Computed values

DD-PBE0 on HSE06 geometries predicts that Zr on Al's site next to a vacancy of Al in wurtzite AlN [P63mc] (charge 0, spin 1, about Cs symmetry, nucleus: Al with 4 N at 1.87 to 1.89 Å, 1.87 Å from the atom with the most spin, mean of 2 alike, the lower in isotropic coupling's size of 2 such) (remark: the sign means little, as η is near 1) has a quadrupole coupling eQVzz/h of ²⁷Al of -3.06 MHz.